DFT results

Formula  Symmetry  Case  Functional  Remark  Result
Br<sub>6</sub>Ca<sub>2</sub>KNa  R3, No. 146  -  HSE06  -  lowest optical phonon at the zone centre (negative if imaginary) 43.73 cm⁻¹
VW  Fd-3m, No. 227  -0.75% (111) biaxial strain  HSE06  -  lowest optical phonon at the zone centre (negative if imaginary) 193.0 cm⁻¹
Cd<sub>2</sub>Hg<sub>3</sub>Se<sub>5</sub>  R3m, No. 160  -  Stillinger-Weber (force field)  -  lowest optical phonon at the zone centre (negative if imaginary) 29.60 cm⁻¹
MoZrCrRu  P4mm  -  HSE06  -  lowest optical phonon at the zone centre (negative if imaginary) 103.5 cm⁻¹
Ga2S2Se  Cc  -3% biaxial strain in the (001) plane, other dimensions held  HSE06  -  lowest optical phonon at the zone centre (negative if imaginary) 64.41 cm⁻¹
Zr3S2Se4  R3  -  GFN1-xTB (tight binding)  doubtful: it relaxed to a cell whose proportions differ from the given one's by over 8%  lowest optical phonon at the zone centre (negative if imaginary) 48.58 cm⁻¹
AsCa<sub>4</sub>OSb  I4mm, No. 107  -  PET-OMat-S+D3(BJ) (machine-learned potential)  -  lowest optical phonon at the zone centre (negative if imaginary) 89.65 cm⁻¹; mean lattice thermal conductivity at 300 K 3.401 W/(m K); lattice thermal conductivity across the c axis at 300 K 3.936 W/(m K); lattice thermal conductivity along the c axis at 300 K 2.331 W/(m K); mean lattice thermal conductivity at 300 K with a single isotope of each element 3.431 W/(m K)
AlBrCuGaS<sub>3</sub>  Cm, No. 8  +4.5% shear deformation between [001] and [010]  PBEsol  -  lowest optical phonon at the zone centre (negative if imaginary) 50.38 cm⁻¹
Cu<sub>2</sub>Hf  P6/mmm, No. 191  +0.75% (0001) biaxial strain  r2SCAN  -  lowest optical phonon at the zone centre (negative if imaginary) 117.9 cm⁻¹
orthorhombic CsPbBr3  Pnma  -1.2% uniaxial strain along [100]  r2SCAN  -  lowest optical phonon at the zone centre (negative if imaginary) 19.33 cm⁻¹; mean electronic relative permittivity 3.650; long-wavelength refractive index (mean over directions) 1.910
C<sub>3</sub>TaTiW  Imm2, No. 44  -  PBEsol  -  lowest optical phonon at the zone centre (negative if imaginary) 112.3 cm⁻¹
As<sub>4</sub>Ga<sub>5</sub>Sb  I-4, No. 82  -  PBEsol  -  lowest optical phonon at the zone centre (negative if imaginary) 78.00 cm⁻¹; mean lattice thermal conductivity at 300 K 20.55 W/(m K); lattice thermal conductivity across the c axis at 300 K 20.55 W/(m K); lattice thermal conductivity along the c axis at 300 K 20.53 W/(m K); mean lattice thermal conductivity at 300 K with a single isotope of each element 20.86 W/(m K)
F<sub>6</sub>GaMn  R-3, No. 148  -  PBEsol  -  lowest optical phonon at the zone centre (negative if imaginary) -160.9 cm⁻¹
CdHg2Zn2Se5  I-4m2  +2% biaxial strain in the (001) plane, other dimensions held  Stillinger-Weber (force field)  -  lowest optical phonon at the zone centre (negative if imaginary) 41.78 cm⁻¹
AsCa<sub>2</sub>NSr  P4/mmm, No. 123  keeping the SrCa<sub>2</sub>NSb lattice  PBEsol  -  lowest optical phonon at the zone centre (negative if imaginary) -32.92 cm⁻¹
Cu<sub>2</sub>LaPt<sub>3</sub>  P6/mmm, No. 191  -  MACE-MPA-0 (machine-learned potential)  -  lowest optical phonon at the zone centre (negative if imaginary) 32.28 cm⁻¹
Cu<sub>2</sub>S<sub>3</sub>TeV  Cm, No. 8  +0.75% (001) biaxial strain  rVV10  -  lowest optical phonon at the zone centre (negative if imaginary) 72.46 cm⁻¹
HfMgO<sub>6</sub>ScY  R3, No. 146  ε<sub>biax</sub> = -3.6% in the (0001) plane, all other strains zero  PBEsol  -  lowest optical phonon at the zone centre (negative if imaginary) 155.0 cm⁻¹; mean electronic relative permittivity 4.370; long-wavelength refractive index (mean over directions) 2.090; birefringence (extraordinary less ordinary index) -0.030
PdPtSi  F-43m, No. 216  -  vdW-DF3-opt2  -  lowest optical phonon at the zone centre (negative if imaginary) 176.1 cm⁻¹
C<sub>2</sub>O<sub>2</sub>Rb  C2/m, No. 12  keeping the CsC<sub>2</sub>O<sub>2</sub> lattice  PBEsol  -  lowest optical phonon at the zone centre (negative if imaginary) 46.68 cm⁻¹; mean electronic relative permittivity 2.479; long-wavelength refractive index (mean over directions) 1.575
Al<sub>4</sub>As<sub>4</sub>SZn  R3m, No. 160  +1.6% (0001) biaxial strain  PBEsol  -  lowest optical phonon at the zone centre (negative if imaginary) 50.21 cm⁻¹
SrMg2Bi2  I4/mmm  +1% biaxial strain in the (001) plane  PBEsol  -  lowest optical phonon at the zone centre (negative if imaginary) 52.86 cm⁻¹
AsHgSbSn  R3m, No. 160  -  PBEsol  -  lowest optical phonon at the zone centre (negative if imaginary) 31.15 cm⁻¹
Hf<sub>2</sub>N<sub>3</sub>W  I4/mmm, No. 139  -  SevenNet-l3i5 (machine-learned potential)  -  lowest optical phonon at the zone centre (negative if imaginary) -192.7 cm⁻¹